Calculated properties

[hybrid DFT (HSE06)] NiCu5Sn2 in Pmm2, on the lattice of AgCu5Sn2: density of states within about 0.2 eV of the Fermi level = 0.267 states/eV per atom
[DFT (r2SCAN)] Ag2Cu3In5 in P3m1 (remark: doubtful): density of states within about 0.2 eV of the Fermi level = 0.322 states/eV per atom
[TM] Al in Fm-3m, at 5 GPa: density of states within about 0.2 eV of the Fermi level = 0.367 states/eV per atom, mean Fermi velocity = 14.42 10⁵ m/s, enthalpy relative to the bcc structure = -117.9 meV/atom
[DFT-PBEsol] Y4Zn4AlPb in P4/m, -1.6% biaxial strain in the (100) plane: density of states within about 0.2 eV of the Fermi level = 0.676 states/eV per atom, energy relative to the unstrained cell = 5.008 meV/atom, mean in-plane stress, positive in tension = -2.334 GPa
[DFT-PBEsol] Mg2SnTe3 in P-3m1: density of states within about 0.2 eV of the Fermi level = 0.045 states/eV per atom, shear modulus (Hill average) = 26.99 GPa, Young's modulus (Hill average) = 68.31 GPa, elastic constant C11 = 81.65 GPa, elastic constant C12 = 28.88 GPa, elastic constant C13 = 34.36 GPa
[DFT-PBEsol] VSe in P63/mmc, +1.6% uniaxial strain along [1-100] (remark: not the ground state): density of states within about 0.2 eV of the Fermi level = 0.928 states/eV per atom, mean Fermi velocity = 2.216 10⁵ m/s, spin polarisation near the Fermi level = 44.62 %, largest spin moment on one atom = 1.740 μB, energy relative to the unstrained cell = 0.693 meV/atom, uniaxial stress, positive in tension = 1.132 GPa
[DFT (r2SCAN)] HfZrNbN2 in R3m: density of states within about 0.2 eV of the Fermi level = 0.351 states/eV per atom
[hybrid DFT (HSE06)] CaPt3Si2 in P6/mmm: density of states within about 0.2 eV of the Fermi level = 0.355 states/eV per atom
[DFT-PBEsol] Ba2Hg2PBiO in Cm (remark: doubtful: the cells may differ in a second way, such as a distortion that only some of them made, so their differences needn't come from the stated change): density of states within about 0.2 eV of the Fermi level = 0.080 states/eV per atom
[optPBE-vdW] TaW3Ir2 in Cmmm: density of states within about 0.2 eV of the Fermi level = 0.486 states/eV per atom
[DFT (r2SCAN)] CGeSi3 in C2/m, at 8 GPa: density of states within about 0.2 eV of the Fermi level = 0.113 states/eV per atom
[DFT-PBEsol] Zr2ScCo3 in Immm: density of states within about 0.2 eV of the Fermi level = 0.730 states/eV per atom
[WC] LaSn in Pm-3m: density of states within about 0.2 eV of the Fermi level = 1.440 states/eV per atom, mean Fermi velocity = 3.796 10⁵ m/s
[r²SCAN+rVV10] WZrS2Se2 in P3m1: density of states within about 0.2 eV of the Fermi level = 0.289 states/eV per atom
[rev-vdW-DF2] TiSTe in P3m1, +3.6% biaxial strain in the (0001) plane: density of states within about 0.2 eV of the Fermi level = 0.506 states/eV per atom, energy relative to the unstrained cell = 18.83 meV/atom, mean in-plane stress, positive in tension = 3.746 GPa
[WC] MnAu2Ag6 in P-1, +2% uniaxial strain along [100], other dimensions held: density of states within about 0.2 eV of the Fermi level = 0.348 states/eV per atom, spin polarisation near the Fermi level = -19.48 %, largest spin moment on one atom = 4.058 μB
[r²SCAN+rVV10] HfNbPtS6 in P3m1, -4.5% biaxial strain in the (0001) plane, other dimensions held: density of states within about 0.2 eV of the Fermi level = 0.249 states/eV per atom
[DFT-PBEsol] Hf6NiPt in Pm-3: density of states within about 0.2 eV of the Fermi level = 1.136 states/eV per atom
[PBEsol+SOC] AgSnSb in P3m1: density of states within about 0.2 eV of the Fermi level = 0.440 states/eV per atom, mean Fermi velocity = 8.513 10⁵ m/s
[DFT (LDA)] SnTi2Te3Se3 in P3m1, on the lattice of SnPd2Te3Se3: density of states within about 0.2 eV of the Fermi level = 0.738 states/eV per atom
[LAK] Pt2CoAl3 in P4/mmm: density of states within about 0.2 eV of the Fermi level = 0.460 states/eV per atom
[SCAN+rVV10] Pt2Au in Fd-3m, on the lattice of Pt2Cu: density of states within about 0.2 eV of the Fermi level = 0.494 states/eV per atom
[optB86b-vdW] LuNiP2 in P4/nmm: density of states within about 0.2 eV of the Fermi level = 0.711 states/eV per atom
[DFT (r2SCAN)] TaIr3 in I4/mmm: density of states within about 0.2 eV of the Fermi level = 0.513 states/eV per atom, shear modulus (Hill average) = 209.8 GPa, Young's modulus (Hill average) = 523.6 GPa, elastic constant C11 = 545.1 GPa, elastic constant C12 = 256.9 GPa, elastic constant C13 = 233.6 GPa
[DFT-PBEsol] MgSnSe2 in P-6m2: density of states within about 0.2 eV of the Fermi level = 0.051 states/eV per atom, shear modulus (Hill average) = 9.89 GPa, Young's modulus (Hill average) = 27.64 GPa, elastic constant C11 = 60.04 GPa, elastic constant C12 = 57.59 GPa, elastic constant C13 = 14.64 GPa
[DFT (LDA)] B2 CoSi, +1.6% uniaxial strain along [001]: density of states within about 0.2 eV of the Fermi level = 0.948 states/eV per atom, mean Fermi velocity = 2.667 10⁵ m/s, spin polarisation near the Fermi level = -37.47 %, largest spin moment on one atom = 0.316 μB
[hybrid DFT (HSE06)] HfTa in Pm-3m: density of states within about 0.2 eV of the Fermi level = 1.649 states/eV per atom, mean Fermi velocity = 4.549 10⁵ m/s
[DFT-PBEsol] Au2Mn in I4/mmm: density of states within about 0.2 eV of the Fermi level = 0.311 states/eV per atom, mean Fermi velocity = 8.115 10⁵ m/s, spin polarisation near the Fermi level = 0.44 %, largest spin moment on one atom = 3.800 μB [lab value: ordered moment 3.04 μB (tetragonal, for Mn, 290 K)]
[hybrid DFT (HSE06)] Co4Sn in R-3m: density of states within about 0.2 eV of the Fermi level = 0.379 states/eV per atom, spin polarisation near the Fermi level = -38.11 %, largest spin moment on one atom = 2.364 μB
[vdW-DF-cx] FePtAl in P63/mmc: density of states within about 0.2 eV of the Fermi level = 0.935 states/eV per atom, spin polarisation near the Fermi level = -60.76 %, largest spin moment on one atom = 2.647 μB
[hybrid DFT (HSE06)] Fe3CoMn2 in C2/m, +0.8% biaxial strain in the (001) plane: density of states within about 0.2 eV of the Fermi level = 0.385 states/eV per atom, spin polarisation near the Fermi level = -47.14 %, largest spin moment on one atom = 3.564 μB
[WC] SrCaSn4 in P2/m (remark: doubtful): density of states within about 0.2 eV of the Fermi level = 0.139 states/eV per atom